Computed values

HSE06 predicts that a V_O+NH defect near the interface of monoclinic-phase HfO₂(001) on amorphous SiO₂ (0.7 Å inside the m-HfO₂ layer, measured from interface 1) (remark: one site in one model; the passivant doesn't stay bonded at the defect; the defect moves or rebonds away from this site) has a net spin moment (charge state +4) of 2 μB and a largest Hirshfeld spin of one atom, on N (charge state +4) of 0.98 μB.
HSE06 gives a regular C-C bond with added H and OH near the interface of SiO2 on the polar faces of 4H-SiC (model 4) (1.1 Å deep in 4H-SiC, interface 1, Si-face (0001) 4H-SiC/SiO₂) (remark: one site in one model) a net spin moment (charge state 0) of 0.00 μB.